| formula | method | result |
|---|---|---|
| WC gate on 1.8-nm-thick HfO2 and 0.7-nm-thick SiO2 with a capping plane containing 1 Sc and an oxygen plane containing 3 N | Our DFT code (r2SCAN) | threshold voltage 0.276 V; log10 of the gate leakage -3.79 A/cm²; effective work function 4.48 eV |
| MoC/HfO2 (2.9 nm)/SiO2 (0.4 nm) with 1 Al in the cap plane and 2 Pt in the contact plane | drift-diffusion with the PBEsol/HSE06 barrier | threshold voltage 0.379 V; channel charge 5.02 10¹²/cm² |
| TiN gate on 1.8-nm-thick HfO2 and 0.4-nm-thick SiO2 with a capping plane containing 1 Sc and an oxygen plane containing 3 N | VASP (PBE) | threshold voltage 0.186 V; log10 of the gate leakage -1.59 A/cm²; channel charge 10.7 10¹²/cm²; effective work function 4.38 eV |
| TiC gate on 1.8-nm-thick HfO2 and 0.74-nm-thick SiO2 with a capping plane containing 2 Sc and an oxygen plane containing 3 N | drift-diffusion with the PBEsol barrier (HSE06 oxide band edges) | threshold voltage 0.386 V; channel charge 4.45 10¹²/cm² |
| ZrN on a 1.9 nm/0.7 nm HfO2/SiO2 gate dielectric (3 O-plane N, 4 contact-plane Ga) | drift-diffusion with the PBEsol/HSE06 barrier | threshold voltage 0.708 V |
| HfN on 2.6 nm HfO2 and 0.5 nm SiO2, oxygen plane with 3 N, contact plane with 2 Ga, second plane with 3 C and 1 vacant | Our DFT code (PBE) | threshold voltage -0.287 V; log10 of the gate leakage -3.48 A/cm²; effective work function 3.92 eV; work of separation 5.42 J/m² |
| TaC on a 2.1 nm/0.5 nm HfO2/SiO2 gate dielectric (3 O-plane N, 3 contact-plane Ru) | Our DFT code (LDA) | threshold voltage 0.343 V; log10 of the gate leakage -4.28 A/cm²; effective work function 4.54 eV; work of separation 6.52 J/m² |
| NbC/2.4 nm HfO2/0.7 nm SiO2 gate stack (cap plane: 1 Al, O-plane vacancies: 3, contact-plane vacancies: 4) | Our DFT code (PBE) | threshold voltage 0.723 V; log10 of the gate leakage -9.81 A/cm²; channel charge 0.162 10¹²/cm²; effective work function 4.94 eV; work of separation 8.35 J/m² |